Mo3NbS4Se4 in P3m1
functional: PBE+D3(BJ)
theoretical band gap: 0.0 eV

SnCu2Ag in R-3m, at 4.5 GPa
functional: LDA (VWN)
density of states within about 0.2 eV of the Fermi level: 0.226 states/eV per atom

Mn3Ru3In2C2 in P4mm
functional: DFT (PBEsol)
volume: 13 Å³/atom

Rh8Mn3CdO16 in P-4m2
functional: PBE+U
formation energy: -1.4 eV/atom

ZrTeSe in P3m1
functional: optB88-vdW
density of states within about 0.2 eV of the Fermi level: 0.168 states/eV per atom
mean Fermi velocity: 3.463 10⁵ m/s

Zr2S3Te in P3m1
functional: optB88-vdW
remark: doubtful: it includes the strain energy of another functional's geometry
formation energy: -1.4 eV/atom

BaSrZrNbO6 in F-43m
functional: DFT-LDA
density of states within about 0.2 eV of the Fermi level: 0.203 states/eV per atom

SnGe5Si2 in R3m
functional: GFN1-xTB (tight binding)
density of states within about 0.2 eV of the Fermi level: 0.062 states/eV per atom

SiGe in Cm
functional: GFN1-xTB (tight binding)
volume: 23 Å³/atom

HfSb in Pm-3m
functional: CHGNet 0.3.0 (machine-learned potential)
remark: without LO-TO splitting
highest zone-center phonon frequency: 63 cm-1

FeMn2O3 in P2/m
functional: DFT (PBE)
shortest distance from Mn to its first shell of neighbours: 2.159 Å
longest distance from Mn to its first shell of neighbours: 2.226 Å

MgSc2C2 in P-6m2, +1% biaxial strain in the (0001) plane
functional: revTPSS
volume: 16 Å³/atom